First-principles data

In3GaAl2N6 (space group #8) was studied in PBEsol, where its electron effective mass m* equals 0.13 m0.

Within PBEsol, LaSc4InN6 (space group #12) is found to have an electron effective mass m* of 0.44 m0.

ordered Ge0.5Si2.5N4 (space group #6) was studied in GFN1-xTB (tight binding), where its electron effective mass m* equals 0.89 m0.

Sn3Si3N8 (space group R3) was studied in rev-vdW-DF2, where its electron effective mass m* equals 0.24 m0.

PbSrTi2O6 (space group #99) was studied in PBEsol (remark: doubtful), where its electron effective mass m* equals 0.63 m0.

Within PBEsol, ordered HfSn0.5Si0.5O4 (space group #119) (+3% biaxial strain in the (001) plane) is found to have an electron effective mass m* of 0.52 m0.

Within r²SCAN, Mg3Al2N4 (space group #15) (+2.4% uniaxial strain along [100], other dimensions held) is found to have an electron effective mass m* of 0.28 m0.

Within PBE, LaSbAl2O6 (space group #146) is found to have an electron effective mass m* of 0.54 m0.

Within PBE, HfSi2N4 (space group #160) (-1% biaxial strain in the (11-20) plane) is found to have an electron effective mass m* of 0.53 m0.

ordered Sc0.75In0.25N (space group #12) (-1% biaxial strain in the (001) plane) was studied in LDA, where its electron effective mass m* equals 0.45 m0.

Ta2O5 (space group #25) (+2% biaxial strain in the (001) plane) was studied in PBE, where its electron effective mass m* equals 0.56 m0.

ordered Ba0.5Sr0.5TiO3 (space group #123) (-2.4% uniaxial strain along [110]) was studied in PBEsol, where its electron effective mass m* equals 0.55 m0.